First-principles data

| formula | system | functional | remark | energy of the heaped or upright form less the flat-lying form [eV] |
|---|---|---|---|---|
| a 4-atom Al cluster on bare α-Al2O3(0001) | unreacted with the surface | HSE06+D3(BJ)//r²SCAN+rVV10 | the same calculation in r2SCAN+rVV10 missed its lab check; the flat form isn't level | -0.61 |
| Ru_2/SiO2(101) (α-cristobalite, 4.9 Si-CH3 nm⁻²) | unreacted with the surface | r²SCAN+rVV10 | this method missed its lab check; may include a change of the surface itself; rests on an intact structure that is metastable against reacting with the surface; its magnetic state differs between methods; the flat form isn't level | -0.30 |
| Mo 3-mer on monolayer hexagonal BN | unreacted with the surface | rev-vdW-DF2 | the same calculation in r2SCAN+rVV10 missed its lab check | 0.34 |
| adsorbed iridium cluster of 4 atoms on single-layer MoSe2 | unreacted with the surface | PBEsol | the same calculation in r2SCAN+rVV10 missed its lab check | -1.54 |
| 3-atom Ag nucleus on an Al(111) substrate | unreacted with the surface | PBEsol | the same calculation in r2SCAN+rVV10 missed its lab check | 0.95 |
| Ta_6 cluster on the clean MgO(100) surface | unreacted with the surface | r²SCAN+rVV10 | this method missed its lab check; the flat form isn't level | -1.91 |
| a 4-atom Au cluster on bare AlN(10-10) | unreacted with the surface | r²SCAN+rVV10 | this method missed its lab check; a larger cell may hold a lower, longer shape | 0.16 |
| 2-atom Ru nucleus on a substrate-free MoS2 monolayer with one S vacancy for every 16 top S sites | unreacted with the surface | rev-vdW-DF2 | the same calculation in r2SCAN+rVV10 missed its lab check; only one of the forms has an atom in the vacancy; the heaped form may be barely stable, or a saddle | 3.26 |
| Bi_4 on Si(100)-(2×1) fully terminated by H at one H per dimer atom | unreacted with the surface | r²SCAN+rVV10 | this method missed its lab check; the flat form isn't level | -1.61 |
| adsorbed molybdenum cluster of 4 atoms on single-layer MoTe2 | unreacted with the surface | PBEsol | the same calculation in r2SCAN+rVV10 missed its lab check | -0.75 |
| Ru_5 cluster on the clean TiN(100) surface | unreacted with the surface | PBEsol | the same calculation in r2SCAN+rVV10 missed its lab check | -0.69 |
| Cu_4 cluster on the clean m-ZrO2(-111) surface | unreacted with the surface | r²SCAN+rVV10 | this method missed its lab check | 0.59 |
| Ir_3 on β-Si3N4(10-10) (4.5 NH2 nm⁻² and 4.5 NH nm⁻²) | unreacted with the surface | PBEsol | the same calculation in r2SCAN+rVV10 missed its lab check; may include a change of the surface itself; rests on an intact structure that is metastable against reacting with the surface | 0.25 |
| Cu_4 cluster on a 1T-PtSe2 monolayer | unreacted with the surface | r²SCAN+rVV10 | this method missed its lab check | 0.15 |
| a 6-atom W cluster on bare TaC(100) | unreacted with the surface | PBEsol | the same calculation in r2SCAN+rVV10 missed its lab check; a larger cell may hold a lower, longer shape | 0.68 |
| Pt_6 cluster on the clean Ta-terminated θ-TaN(0001) surface | unreacted with the surface | PBEsol | the same calculation in r2SCAN+rVV10 missed its lab check; a larger cell may hold a lower, longer shape | 2.47 |
| 5-atom Ir nucleus on a W(110) substrate | unreacted with the surface | r²SCAN+rVV10 | this method missed its lab check | 3.45 |
| graphene-supported Bi_5 cluster | unreacted with the surface | PBEsol | the same calculation in r2SCAN+rVV10 missed its lab check | -1.11 |
| Co_4 cluster on the clean m-HfO2(-111) surface | unreacted with the surface | r²SCAN+rVV10 | this method missed its lab check | 0.19 |
| 3-atom Pt nucleus on a Ru(0001) substrate | unreacted with the surface | r²SCAN+rVV10 | this method missed its lab check | 2.00 |
| Ru_5 cluster on a 1T-SnS2 monolayer | unreacted with the surface | r²SCAN+rVV10 | this method missed its lab check; a much lower form may have been missed; rests on an intact structure that is metastable against reacting with the surface; the flat form isn't level | -1.76 |
| 4-atom Pt nucleus on a Cu(111) substrate | unreacted with the surface | r²SCAN+rVV10 | this method missed its lab check; a larger cell may hold a lower, longer shape; the heaped form may be barely stable, or a saddle | 1.33 |
| Ag5 cluster on Ag(111) | unreacted with the surface | PBEsol | the same calculation in r2SCAN+rVV10 missed its lab check | 0.35 |
| W_5 cluster on the clean TiC(100) surface | unreacted with the surface | PBEsol | the same calculation in r2SCAN+rVV10 missed its lab check | -0.74 |